DFT results

MgGeN₂(010) [Pna2₁] covered by Hf₂Si(101) [I4/mcm], coincidence cell 2
functional: r2SCAN+rVV10
shortest distance across the interface: 1.83 Å
interface dipole: 0.0276 eV

MgS/ZnSe₀.₇₅S₀.₂₅ heterostructure, (001) orientation, at the in-plane lattice constant of GaAs
functional: HSE06+SOC
CBO (ZnSe0.75S0.25 − MgS): -0.556 eV
VBO (MgS − ZnSe0.75S0.25): -1.55 eV
theoretical band gap of MgS: 4.53 eV
theoretical band gap of ZnSe0.75S0.25: 2.42 eV

In₀.₁₈₇₅Ga₀.₈₁₂₅As₀.₆₈₇₅Sb₀.₃₁₂₅/GaSb₀.₆₂₅As₀.₃₇₅ heterostructure, (001) orientation, at the in-plane lattice constant of InP
functional: HSE06+SOC
CBO (GaSb0.625As0.375 − In0.1875Ga0.8125As0.6875Sb0.3125): 0.303 eV
VBO (In0.1875Ga0.8125As0.6875Sb0.3125 − GaSb0.625As0.375): -0.224 eV
theoretical band gap of In₀.₁₈₇₅Ga₀.₈₁₂₅As₀.₆₈₇₅Sb₀.₃₁₂₅: 0.569 eV
theoretical band gap of GaSb0.625As0.375: 0.648 eV

W₂O₅ (ditungsten pentoxide) in C2/c
functional: HSE06 hybrid DFT
theoretical bandgap energy: 0.00 eV

PtCoO₂(011̄2) [R3̄m] contact on CaWO₄(112) [I4₁/a]
functional: r2SCAN+rVV10 with HSE06 band edges
remark: this method failed a lab check: a barrier's change between two metals on one substrate
n-type barrier height: 1.44 eV
p-type barrier height: 4.14 eV

P63mc GaN(11-20) on Fm-3m ZrO2(110), fit 3
functional: r2SCAN+rVV10 with HSE06 band edges
VBO (GaN − ZrO₂): 1.57 eV
CBO (GaN − ZrO₂): -0.226 eV
measured: the interface of GaN with ZrO2: valence band offset = 1 eV (GaN's edge is the higher, film, ZrO2 by atomic layer deposition, XPS), conduction band offset = 1.2 eV (ZrO2's edge is the higher, film, ZrO2 by atomic layer deposition, XPS)

P-3m1 MgI2(0001) on R-3m RbNdS2(0001)
functional: r2SCAN+rVV10 with HSE06 band edges
remark: 4f levels left out
VBO (MgI₂ − RbNdS₂): -3.74 eV
CBO (MgI₂ − RbNdS₂): -2.68 eV

AlP(110) [F4̄3m] covered by ThO₂(110) [Fm3̄m]
functional: r2SCAN+rVV10
W_sep: 1.90 J/m2
shortest distance across the interface: 1.82 Å
interface dipole: -3.62 eV

R-3c InF3(01-12) on P63/mmc MoSe2(0001)
functional: r2SCAN+rVV10 with HSE06 band edges
VBO (InF₃ − MoSe₂): -5.17 eV
CBO (InF₃ − MoSe₂): -0.129 eV

Fm-3m YP(100) on Pm-3m BaSnO3(100), fit 2
functional: r2SCAN+rVV10
remark: this method failed a lab check: work of separation
W_sep: 1.34 J/m2

ScPt₃(100) [Pm3̄m] covered by Pd(100) [Fm3̄m], coincidence cell 2
functional: r2SCAN+rVV10
W_sep: 4.89 J/m2
shortest distance across the interface: 2.76 Å
CPD: 0.507 eV

KInO₂ in R3̄m
functional: r2SCAN+rVV10
ΔH_f: -1.88 eV atom⁻¹